When the etch step *Ti + *OH + HF(g) → *Ti-F + H2O(g) (HF turning OH into H2O; once the site has reacted with 1 HF) on bare (110) surface of rutile TiO2 (1.15 nm² slab cell) is calculated with HSE06-D3(BJ)//r2SCAN+rVV10 (remark: not checked against measurements; sensitive to the slab's thickness), the energy of the separated products relative to the separated reactants is 0.59 eV, the overall reaction energy at the most favorable site found, separated reactants to separated products is -0.24 eV and the reaction energy before product desorption, relative to the separated reactants is -1.06 eV. When gaseous SnCl3(NSi2H6) (name: trichloro(disilylamido)tin) is calculated with binary-encounter-Bethe (BEB) theory on G0W0 levels//ωB97X-D3(BJ) (remark: not checked against measurements), the total ionisation cross section σ_ion for 100 eV electrons is 22.4 Å², the total ionisation cross section σ_ion for 200 eV electrons is 17.0 Å², the total ionisation cross section σ_ion for 500 eV electrons is 9.63 Å² and the total ionisation cross section σ_ion for 1000 eV electrons is 5.74 Å². When polar orthorhombic (Pca21) ZrO2 with Ti on 12.5% of the cation sites ((001) film at -2% biaxial strain, one quasi-random Zr28Ti4O64 cell, uniform polarization reversal through the tetragonal structure) is calculated with r2SCAN (remark: the same calculation in r2SCAN+rVV10 missed its lab check; real films switch at far lower fields), the homogeneous-switching coercive field from the path's steepest slope, forward is 10.6 MV/cm and the backward intrinsic coercive field (maximum-slope estimate from the switching path) is 13.7 MV/cm. When Al on La's site next to Hf on La's site in hexagonal La2O3 (P-3m1) (charge -1, C1 symmetry, local vibrational mode: the highest of 4 found about its light atoms, mainly a stretch of O-Al) is calculated with r2SCAN, the fraction of the mode's kinetic energy on one O atom 1.77 Å from the defect Al atom is 0.55, the kinetic energy distribution (KED) fraction for the Al atom in the defect is 0.37, the fraction of the mode's kinetic energy on one O atom 1.83 Å from the defect Al atom is 0.03, the fraction of the mode's kinetic energy on one O atom 1.78 Å from the defect Al atom is 0.03 and the angle of the mode eigenvector to the crystallographic c axis at the defect's aluminum atom is 87 °. When the vacancy–vacancy complex (V_F–V_F) in fluorite CaF2 (charge 0, atom: F with 4 Ca at 2.33 to 2.41 Å, 2.6 Å from the defect) is calculated with r2SCAN ΔSCF (remark: such values missed their lab check, which had only other elements), the F 1s initial-state CLS vs. defect-free bulk is 0.11 eV. We ran DD-PBE0 on HSE06 geometries on Os on Al's site in α-Al2O3 (R-3c) (charge 0, spin 1/2, about C3 symmetry, nucleus: O with 4 Al at 1.84 to 1.98 Å, 3.85 Å from the atom with the most spin, mean of 3 alike) and found that its a_iso(¹⁷O) is -1.40 MHz, its ¹⁷O anisotropic hfi parameter (A∥ − a)/2 is -0.39 MHz, its ¹⁷O nuclear quadrupole coupling e²Qq/h is 2.27 MHz and its net unpaired spin inside the atomic Voronoi polyhedron is 0.001 electrons. We ran r2SCAN+rVV10//rev-vdW-DF2 on the reaction Al(MeCp)I* → Al(MeCp)* + I* on Al-terminated D023-ZrAl3(110) (remark: the same calculation in rev-vdW-DF2 missed its lab check; no saddle was found on the path) and found that its energy of the highest point on the proposed path relative to the adsorbed reactant is 0.00 eV. We ran HSE06 on the nitrogen–zinc complex (N_O–Zn_Sn) in rutile SnO2 (#136) (lowest formation energy configuration for each q) (remark: the supercell may bias an open shell's anisotropy; not checked against measurements) and found that its (+2/0) charge transition level above the VBM at -1.5% hydrostatic volume change is 2.202 eV, its (+2/0) charge transition level above the VBM at +1.5% hydrostatic volume change is 2.255 eV, its Fermi level above EV at which the stable charge state changes between +2 and 0, with -2% biaxial strain in the (001) plane is 2.111 eV, its Fermi level above EV at which the stable charge state changes between +2 and 0, with +2% biaxial strain in the (001) plane is 2.366 eV, its ε(+2/0) − E_VBM for the lowest-energy orientation under [100] uniaxial stress at -1% strain is 2.204 eV and its ε(+2/0) − E_VBM for the lowest-energy orientation under [100] uniaxial stress at +1% strain is 2.231 eV. When Hf–N bond cleavage in HfF3-NHHf(OH)3 (a cluster model of an oxidized hafnium nitride surface) by HF in aqueous solution (1 M etchant, 3 more waters treated explicitly, bond from the metal to the incoming group forms first) is calculated with LC-ωPBE-D3(BJ)/SMD//B3LYP-D4 (remark: this method missed its lab check; includes the metal's uptake of water; the metal may hold too few waters; forms with a further bridge, which can be much lower, were left out), the Gibbs free energy of the reactant complex relative to the separated reactants at 25 °C is -183.0 kJ/mol, the relative Gibbs energy of TS1 (Hf-F formation, 25 °C, separated reactants taken as zero) is -147.9 kJ/mol, the relative Gibbs energy ΔG of the intermediate (bond uncleaved, incoming non-water group bound to the metal, 25 °C, separated reactants as zero) is -240.3 kJ/mol, the relative free energy of TS2 at 25 °C (Hf-N cleavage, separated reactants taken as zero) is -167.4 kJ/mol and the product-complex free energy at 25 °C, referenced to the free reactants is -283.1 kJ/mol. When a rhodium atom occupying an aluminum lattice site in Al3InP4 (#215) (chemically ordered alloy) is calculated with HSE06, the nearest-neighbor Rh-P distance (charge state -1) is 2.31 Å, the magnitude of the Rh displacement from its lattice site for defect charge -1 is 0.21 Å, the nearest-neighbor Rh-P distance (charge state -2) is 2.35 Å and the magnitude of the Rh displacement from its lattice site for defect charge -2 is 0.08 Å. We ran r2SCAN on r2SCAN+rVV10 geometries on one triplet O2 molecule in vitreous Y2O3 (lowest-energy interstitial site of one cell, centre 2.05 Å from the nearest pristine host atom, shortest nonbonded contact O···O 2.58 Å) (remark: not checked against measurements; a learned potential made the glass; bonds of the glass change; the search can miss sites where the gas takes an electron or reacts; the gas is partly an ion, which semilocal DFT favours) and found that its E(host + dissolved gas) − E(host) − E(free gas) is 0.24 eV. We ran PBEsol ΔSCF on r2SCAN+rVV10 geometries on an F atom (bonded to C; F-C 1.33 Å; one of 3 alike) of intact adsorbed hexafluoroacetylacetone (enol) on bare β-Ga2O3(010) (coverage 0.73 per nm²) (remark: its lab check passed, but had no case like this; the surface is metastable, as it has a lower form; at best metastable, as a reacted form is lower; a bond of the surface opens) and found that its F 1s core ionization energy (relative to the vacuum level of the surface with no adsorbate, calibrated using one experimental peak) is 693.72 eV. We ran DD-r2SCAN on a tantalum interstitial in GaAs (total spin moment of 2 μB in the +1 charge state and 1 μB in the 0 charge state) (remark: such values missed their lab check) and found that its emission FWHM at 0 K for hole capture in charge state 0 is 0.12 eV. We ran PBE0-D3(BJ)//ωB97X-D3(BJ) on the gas-phase reaction MoH2Cp2 + Si(OH)(CH3)(OSiH3)2 → MoH(OSi(CH3)(OSiH3)2)Cp2 + H2 (second reactant: a molecular model of a silanol beside a methyl; surface modeled: a low-k organosilicate) (remark: not checked against measurements) and found that its ΔH‡ (298 K, singlet path, vs. separated reactants) is 164.1 kJ/mol. When a chlorine interstitial in NbB2 (#191) (alternative low-energy site, Cl coordinated by 2 B, 1.11 Å from the nearest ideal B position) is calculated with PBEsol on rescaled r2SCAN geometries (remark: not checked against measurements; the real crystal is probably full of vacancies, unlike this ideal one; the small cell strains the interstitial, raising its energy), the ΔE without ZPE vs. the lowest-energy r2SCAN site (Cl next to 1 B) is 0.37 eV. We ran rev-vdW-DF2 on Ta(NMe2)5 adsorbed on bare TiN(111), ending in Ti (undissociated, 0.68 molecules/nm²) (remark: at best metastable, as a reacted form is lower in r2SCAN+rVV10) and found that its shortest adsorbate–surface H–Ti distance is 2.13 Å. When Al diffusion along the Σ7 (321)[-111] symmetric tilt grain boundary in bcc Mo is calculated with RPBE (remark: the same calculation in r2SCAN missed its lab check), the segregation energy referenced to the solute's lowest-energy site in bulk Mo (negative values favor segregation) is -0.34 eV. We ran r2SCAN-D4//ωB97X-D3(BJ) on gaseous SbMe2(NiPr2) (name: (diisopropylamido)dimethylantimony) (remark: not checked against measurements; the ion is at best metastable) and found that its adiabatic ionization energy is 6.73 eV, its EA_ad is -0.39 eV and its vertical detachment energy (VDE) of the anion is 0.93 eV. When the gas-phase protolysis SiH2I2 + H2O2 → SiHI2OOH + H2 is calculated with CCSD(T)//ωB97X-D3(BJ), the ΔrH(298 K) is -80.1 kJ/mol. When As_Ag at the (111) CTB in Ag (#225) is calculated with RPBE on rescaled r2SCAN geometries (VASP) (remark: not checked against measurements), the segregation energy at the site closest to the fault plane (negative = bound) is -0.013 eV. When In-on-Hf substitutional defect near the amorphous HfO2/amorphous In3GaZn2O8 heterointerface (0.0 Å from interface 1 in a-In3GaZn2O8, coordinated by 6 O) is calculated with HSE06 (remark: one site in one model; involves a charge at which the stack's own anions bond to each other; this method missed its lab check; includes rebonding), the configuration-coordinate difference ΔQ between the +1 and -1 charge states is 10.5 amu^½ Å. We ran r2SCAN on a Si dangling bond (backed by two O and one Si) with added NH2 near the interface of SiO2 on Si(001) (model 2) (0.9 angstroms inside the SiO2 (amorphous) from interface 1) (remark: one site in one model; the defect moves or rebonds away from this site; the site was built around H, so may be tight; a lower structure may be missing; its depth differs with its charge; not checked against measurements) and found that its passivation ΔE referenced to molecular N2 and H2, midgap Fermi level of Si, negative if exothermic is -1.73 eV and its passivation reaction energy ΔEr (products minus reactants, NH3 source, 1/2 H2 by-product, EF at mid-gap of Si) is -0.74 eV. We ran harmonic transition-state theory on r2SCAN+rVV10//rev-vdW-DF2 on the reaction HfF2* → HfF* + F* on Si-terminated HfSi(210) (axes b < c < a) (remark: the same calculation in rev-vdW-DF2 missed its lab check on barriers; the barrier may be too low, as DFT didn't follow the whole path) and found that its log10 of the forward rate constant in s⁻¹ at 200 °C is -5.8, its log10 of the forward rate constant in s⁻¹ at 300 °C is -2.4, its log10 of the forward rate constant in s⁻¹ at 400 °C is 0.0 and its 300 °C reverse rate constant per site at unit coverages, log10(k/s⁻¹) is 6.4. When a surface Ti atom (bonded to 9 Ti, and to O of the adsorbate; level with the adsorbate-free surface's top heavy atom) beside reacted EtOH (split into C2H5O (on Ti) and H (on Ti)) on bare Ti(0001) (coverage 0.84 per nm²) is calculated with r2SCAN ΔSCF on r2SCAN+rVV10 geometries (remark: its lab check passed, but had no case like this; other products may be lower), the Ti 2p3/2 BE (vs. EF, one-point calibration to experiment) is 453.79 eV, the ΔBE(Ti 2p3/2) vs. the substrate peak is 0.06 eV, the initial-state contribution to the Ti 2p3/2 core-level shift relative to the substrate peak is 0.17 eV and the Ti 2p3/2 core-level shift from the substrate line (final-state part only) is -0.11 eV.